Calculated properties

At the DFT-PBEsol level, a (100) film of ordered Zr₀.₅Ti₀.₅Si (~7 Å thick, indexed on the ordered crystal's axes, outermost Ti replaced by Ta) shows a work function of 3.95 eV.
According to DFT-PBEsol, the (001) surface of CoPtSi₂ (space group P2₁) (4.7 Å thick) has a work function of 4.99 eV.
According to DFT-PBE, the (10-10) surface of PtNiTe2 (space group P-3m1) (10.8 Å film) has a work function of 4.66 eV.
At the DFT-PBE level, the (001) surface of rutile VO2 (space group P42/mnm) (5.7 Å film) shows a work function of 4.87 eV. As measured, VO2 (P21/c) has a work function of 4.81 eV.